Simulation summary

formula & system & theory & remark & log10 of the rate constant of crossing the barrier in s⁻¹ (from the adsorbed state, 25 °C) & log10 of the rate constant of crossing the barrier in s⁻¹ (from the adsorbed state, 250 °C) & log10 of the rate constant of crossing the barrier in s⁻¹ (from the adsorbed state, 600 °C) \\
\hline
a-Si$_3$N$_4$ with 4.3 NH$_2$/nm² and 4.3 NH/nm² & etch step (*N)SiF3 + HF(g) + H2O(g) → *NH + H2O(g) + SiF4(g) (HF breaking the last Si-N back bond, with H2O as the proton's relay; once the site has reacted with 2 HF; the site also has a dative bond to *NH2), initial d(Si–F) = 1.61, 1.61 and 1.63 Å, d(Si–N) = 1.72 and 2.15 Å at the reacting Si, 1.72 Å bond cleaved, 1.16 nm² supercell & transition-state theory on HSE06-D3(BJ)//r2SCAN+rVV10 & r2SCAN+rVV10 missed its lab check on barriers; a higher saddle may lie on the way; its edge-sharing tetrahedra may be unusually reactive; one patch of a glass that a learned potential made; one site of one small amorphous model; the surface is metastable, as it has a lower form & -16.3 & -4.6 & 1.6 \\
α-cristobalite SiO$_2$(101) surface with 4.9 NH$_2$ groups per nm² & etch step (*O)SiF3 + HF(g) + HF(g) → *OH + HF(g) + SiF4(g) (HF breaking the last Si-O back bond, with a second HF as the proton's relay; once the site has reacted with 2 HF), 1.63 nm² surface cell & transition-state theory on HSE06-D3(BJ)//r2SCAN+rVV10 & r2SCAN+rVV10 missed its lab check on barriers; a higher saddle may lie on the way; a lower path may exist; a proton is already shared or passed in the adsorbed state; other bonds change too; the surface is metastable, as it has a lower form & -18.5 & -4.9 & 2.3 \\